First-principles data

## gas-phase ion-pair production with cation rearrangement (e⁻ + GeCl3(O2CH) → GeCl3⁻ + O2CH⁺ + e⁻)
CCSD(T)//ωB97X-D3(BJ) results
remark: not checked against measurements
0 K thermochemical limit for the reaction: 7.63 eV

## gas-phase electron-impact dissociative ionization SeCl(NiPr2) + e⁻ → NiPr2⁺ (rearranged) + SeCl + 2e⁻
CCSD(T)//ωB97X-D3(BJ) results
remark: not checked against measurements
0 K thermochemical limit for the reaction: 7.07 eV

## gas-phase dissociative ionization e⁻ + GeCl2(NHMe2) → GeCl(NHMe2) + Cl⁺ + 2 e⁻
CCSD(T)//ωB97X-D3(BJ) results
remark: not checked against measurements
0 K thermochemical limit for the reaction: 17.06 eV

## the gas-phase dissociative ionization e⁻ + MgPhCl → MgCl⁺ + Ph + 2 e⁻
ωB97M-V//ωB97X-D3(BJ) results
remark: not checked against measurements
0 K thermochemical limit for the reaction: 10.79 eV